Calculated properties

TiIr (space group Cmcm)
functional: LDA
remark: doubtful: it includes the strain energy of another functional's geometry
E_f: -0.86 eV per atom

hexagonal CaPd4Ga6 (space group #187)
functional: AM05
remark: doubtful: it includes the strain energy of another functional's geometry
E_f: -0.61 eV per atom

Hf3AlP (space group Cmcm)
functional: WC
remark: doubtful: it includes the strain energy of another functional's geometry
E_f: -0.67 eV per atom

Ba6Au2Al (space group Fmmm)
functional: PBEsol
E_f: -0.35 eV per atom

orthorhombic potassium silver trifluoride (space group #62)
functional: PET-MAD-S 1.6 (machine-learned potential)
E_f: -2.07 eV per atom

Y3IrPd2Al3 (space group P-62m)
functional: LDA
remark: doubtful: it includes the strain energy of another functional's geometry
E_f: -0.91 eV per atom

In5Se (space group Cm)
functional: PBEsol
E_f: -0.09 eV per atom

Ba2Hf2ZrO8 (space group C2/m)
functional: MACE-MPA-0 (machine-learned potential)
E_f: -3.47 eV per atom

tetragonal Na2HgSe2 (space group #139)
functional: MACE-MPA-0 (machine-learned potential)
E_f: -0.76 eV per atom

orthorhombic TiTaW4 (space group #65)
functional: TM
remark: doubtful: it includes the strain energy of another functional's geometry
E_f: -0.08 eV per atom

rhombohedral Hf2ZrTiN4 (space group #166)
functional: HSE06
remark: doubtful: it includes the strain energy of another functional's geometry
E_f: -1.78 eV per atom

tetragonal CaCo2Sb2 (space group #139)
functional: MACE-MPA-0 (machine-learned potential)
E_f: -0.31 eV per atom

orthorhombic BaSnO2 (space group #59)
functional: LDA
E_f: -2.22 eV per atom

monoclinic Ba3ScAlBi4 (space group #8)
functional: PBEsol
E_f: -0.73 eV per atom

ScGaAl8N10 (space group Cm)
functional: PBEsol
remark: doubtful: it relaxed to a cell whose proportions differ from the given one's by over 8%
E_f: -1.40 eV per atom

monoclinic Sc6SiGe2Br6 (space group #12)
functional: rev-vdW-DF2
E_f: -1.51 eV per atom